{"formula": "amorphous Ga-Zn oxide (Ga:Zn = 2:1)", "case": "Zn atom (with a share of the trapped electrons; neighbours O at 2.06, 2.09 and 2.10 Å; nearest metal Ga at 2.41 Å; 1.31 Å from the defect) at an O vacancy (charge 0; the missing O was bonded to 2 Ga and 1 Zn; nearest metals Zn at 1.3 Å, Ga at 1.6 Å, Ga at 2.8 Å, Ga at 3.2 Å and Ga at 3.5 Å)", "xc": "LAK ΔSCF on r2SCAN geometries", "remark": "not checked against measurements; a learned potential made the glass; includes a lasting rearrangement of the glass", "ΔBE(Zn 2p) relative to the Zn mean in the defect-free film [eV]": 0.66}
{"formula": "amorphous InGaZnO4 (cooled at 270 K/ps)", "case": "Zn atom (with a share of the trapped electrons; neighbours O at 1.98, 2.17 and 2.20 Å; nearest metal In at 2.58 Å; 1.57 Å from the defect) at an O vacancy with one H 3.0 Å away (charge -1; as H on metal; the missing O was bonded to 1 In, 1 Ga and 1 Zn; the metals nearest to the vacant site are Zn at 1.6 Å, In at 2.0 Å, Ga at 2.5 Å, Zn at 3.1 Å and Zn at 3.5 Å)", "xc": "HSE06 ΔSCF on r2SCAN geometries", "remark": "not checked against measurements; a learned potential made the glass; it may ionize in a larger cell; metals trap two of the electrons, and in HSE06 such forms are almost never as stable as charge +1; includes a lasting rearrangement of the glass; without the cell's charged background, about 0.2 eV higher per unit of positive charge", "ΔBE(Zn 2p) relative to the Zn mean in the defect-free film [eV]": -0.08}
{"formula": "all-amorphous Al₂O₃-on-InGaZn₄O₇ stack", "case": "Zn atom (bonded to 3 O at 1.88 Å; 2.6 Å from the defect's centre; 2.7 Å into the amorphous InGaZn4O7 from the interface) at an O vacancy (charge +2; 1.4 Å into the amorphous InGaZn4O7 from the interface) in a stack", "xc": "r2SCAN ΔSCF on HSE06 geometries", "remark": "atoms' shifts narrowly missed their lab check; one small model of the interface", "Zn 2p core-level shift (CLS) referenced to the same atom in the defect-free cell [eV]": 1.06}
{"formula": "amorphous Ga-Zn oxide (Ga:Zn = 1:1)", "case": "Zn atom (with a share of the trapped electrons; neighbours O at 2.00, 2.08 and 2.24 Å; nearest metal Zn at 2.42 Å; 2.84 Å from the defect) at an O vacancy holding one H (charge -1; as H on metal; the missing O was bonded to 1 Ga and 2 Zn; nearest metals Ga at 1.7 Å, Zn at 2.0 Å, Zn at 2.3 Å, Zn at 2.8 Å and Ga at 3.6 Å)", "xc": "r2SCAN ΔSCF", "remark": "not checked against measurements; a learned potential made the glass; it may ionize in a larger cell; metals trap two of the electrons; without the cell's charged background, about 0.2 eV higher per unit of positive charge", "ΔBE(Zn 2p) relative to the Zn mean in the defect-free film [eV]": -0.21}